Compound & Space group & System & Method & Remark & Result \\
\hline
cubic scandium trialuminide (Al3Sc) & Pm-3m, No. 221 & O bound to the Sc vacancy, oxygen with 3 Al in its first coordination shell & r2SCAN meta-GGA & rough, from a coarse k-mesh & defect relaxation volume 2.8 Å³ \\
a free-standing (101) film of 6 cation layers cut from rutile (P42/mnm) TiO2 & - & 2×1 cell, with 3 H2O taken up on each face per 50 Å² cell & r2SCAN on r2SCAN+rVV10 geometries & the same calculation in r2SCAN+rVV10 missed its lab check & E_surf (mean of both faces, relative to the crystal and free H2O at 0 K) 0.0 J/m2; [E(slab + n H2O) − E(bare slab) − n E(H2O)]/n -1.316 eV \\
hydroxylated monoclinic HfO2(001), with 7.6 bridging OH per nm² & - & band of the Si-O stretch of O bonded to two Hf and Si (mixed with the skeletal bend at Si bonded to three C and O; one mode per cell) at the reacting site after the step O-H* + SiMe3(NMe2) → O-SiMe3* + HNMe2, 1.1 nm² cell & DFT (PBEsol) & not checked against measurements; the product may have lower forms & integrated IR absorption intensity per cell, polarised along the surface normal 190 km/mol \\
aqueous-phase [Cd(HO2)2(H2O)4] & - & octahedral, singlet, ligand bound by 2 O, protonated at O ×2; ligand, in any protonation state: peroxide & B3LYP-D4/C-PCM with no outer waters & - & maximum harmonic vibrational wavenumber 3831 cm-1 \\
SiH3N(CH3)2 adsorbed on Si-terminated ZrSi2(021) (axes c < a < b) & - & - & r2SCAN+rVV10//rev-vdW-DF2 & the same calculation in rev-vdW-DF2 missed its lab check on binding energies & Gibbs adsorption energy within the harmonic approximation at 200 °C and 10 Pa 0.22 eV; Gibbs adsorption energy within the harmonic approximation at 300 °C and 10 Pa 0.52 eV; Gibbs adsorption energy within the harmonic approximation at 400 °C and 10 Pa 0.81 eV \\
bare RuAl(110) & - & surface Ru atom (bonded to 2 H, 6 Al and 4 Ru, and to B of the adsorbate; 0.3 Å above the adsorbate-free surface's top heavy atom) beside intact adsorbed B2H6, coverage 1.00 per nm² & RPBE ΔSCF on r2SCAN+rVV10 geometries & its lab check passed, but had no case like this; at best metastable, as a reacted form is lower & Ru 3d5/2 relative binding energy (substrate line set to zero) 0.44 eV \\
the reaction CCCCC* → CCC* + C2* on Ir(211) & - & - & rev-vdW-DF2 & - & TS bond distance of the cleaving C–C bond 2.05 Å; modulus of the imaginary harmonic frequency of the transition structure on a rigid slab 516 cm-1; transition-state net Bader charge of the adsorbate -1.11 e; zero-point energy correction to the forward activation energy -0.07 eV \\
Ga-doped rutile TiO2 with 2 Ga replacing Ti and 1 O vacancy per 8 formula units & - & lowest-energy arrangement considered, (101) film with in-plane lattice parameters fixed to those of MoO2, SG P1, axes as in ideal rutile & DFT (PBEsol) & the same calculation in r2SCAN+rVV10 missed its lab check; for one orientation of the dopants; r2SCAN+rVV10 missed a lab check of how strain shifts anatase's soft mode; undoped rutile TiO2 comes out much too soft & a-axis soft-mode frequency 85 cm-1; b-axis soft-mode frequency 71 cm-1; soft-mode frequency along the c axis 125 cm-1; soft-mode fraction of the ionic dielectric tensor component ε_ion,aa 0.14; soft-mode fraction of the ionic dielectric tensor component ε_ion,bb 0.34; soft-mode fraction of the ionic dielectric constant along c 0.33 \\
B1-phase GaN with Sc occupying 37.5% of cation sites & - & no applied stress, one SQS realization with cell contents Ga30Sc18N48 & DFT-LDA & the same calculation in r2SCAN+rVV10 missed its lab check & energy relative to the wurtzite-type (B4) structure 263.0 meV per formula unit \\
hexagonal ruthenium (Ru) & P63/mmc, No. 194 & oxygen interstitial at a coherent twin boundary (CTB) lying on (10-12) & RPBE on r2SCAN geometries & not checked against measurements; may be too low, as whole planes slid & segregation energy at the lowest-energy site in the fault (negative = bound) -1.117 eV \\
gas-phase ion-pair formation e⁻ + CH2NMe2 → CH3N(CH)CH3⁺ + H⁻ + e⁻ & - & parent molecule: dimethylaminomethyl radical & r2SCAN-D4//ωB97X-D3(BJ) & not checked against measurements & reaction threshold energy from thermochemistry at 0 K 9.74 eV \\
gas-phase dissociative electron attachment e⁻ + HfCl3(OiPr) → HfCl2(OiPr) + Cl⁻ & - & - & PBE0-D3(BJ)//ωB97X-D3(BJ) & not checked against measurements & reaction threshold energy from thermochemistry at 0 K 1.73 eV \\